Calculated properties

| Crystal | Case | Theory | Remark | Result |
|---|---|---|---|---|
| α-Al2O3 | Li_i, in the energetically most favorable arrangement on its migration route | r2SCAN | a rival form or path lies close; not checked against measurements | lowest principal value of the elastic dipole (positive if it expands the crystal) (charge +1, Fermi level at the valence band top) -0.7 eV; middle principal value of the elastic dipole (positive if it expands the crystal) (charge +1, Fermi level at the valence band top) -0.7 eV; highest principal value of the elastic dipole (positive if it expands the crystal) (charge +1, Fermi level at the valence band top) 20.0 eV |
| hexagonal GaN | Be_Ga, global-minimum configuration found for each charge state | DD-r2SCAN | not checked against measurements | lowest principal value of the elastic dipole (positive if it expands the crystal) (charge -1, Fermi level at the valence band top) -9.6 eV; middle principal value of the elastic dipole (positive if it expands the crystal) (charge -1, Fermi level at the valence band top) -9.6 eV; highest principal value of the elastic dipole (positive if it expands the crystal) (charge -1, Fermi level at the valence band top) -6.6 eV |